{"compound": "gaseous TiH(NEtMe)3", "method": "PBE0-D3(BJ)", "distance from the central Ti to the ligand H atom [Å]": 1.743, "distance from the central Ti to the ligand N atom [Å]": 1.878, "intrinsic atomic orbital (IAO) charge of the central Ti atom [e]": 1.21, "QTAIM charge on the central Ti [e]": 2.03}